r²SCAN+rVV10 gives layered hexagonal (held flat) AlN with Zn on 8.33% of the cation sites and Zr on 8.33% of the cation sites (stress-free, one quasi-random Al40Zn4Zr4N48 cell) (remark: not checked against measurements) a total energy relative to the wurtzite structure of 189.5 meV per formula unit.
r2SCAN predicts that fcc Ir(100) with a thin SiOCH capping layer generated by melt-quench (film areal density 47×10¹⁴ cm⁻², averaged over 2 structural models, A = 118 Å²) (remark: a learned potential made the layer) has a d_Ir-C (mean, added atom–substrate bonds) of 2.15 angstrom, a d_Ir-H (mean, added atom–substrate bonds) of 1.76 angstrom and a d_Ir-Si (mean, added atom–substrate bonds) of 2.55 angstrom.
rev-vdW-DF2 gives BH$_{2}$ on Mo(110) with 10.7 preadsorbed F atoms per nm² (in-plane cell area 1.12 nm²) (remark: the layer rearranges into a higher form than its reference, and a lower one may exist; the layer has a lower arrangement that the search missed) a shortest B–Mo bond length between adsorbate and surface of 2.14 angstrom, a shortest H–Mo bond length between adsorbate and surface of 2.03 angstrom and a length of the longest B-H bond within the adsorbed species of 1.26 angstrom.
rev-vdW-DF2 on r²SCAN+rVV10 geometries predicts that one N2 molecule in OSG (SiCOH) with one methyl group per three Si atoms (modeled as Si$_{30}$C$_{10}$O$_{55}$H$_{30}$) (one amorphous cell, at the diffusion path's bottleneck, nearest atom 1.34 Å from its center in the gas-free matrix, minimum penetrant–matrix distance N–H 2.47 Å) (remark: not checked against measurements; the glass is a bond-switching model) has an overall permeation barrier along the optimal minimum-energy path (MEP) through the glass, referenced to the isolated gas species of 0.69 eV.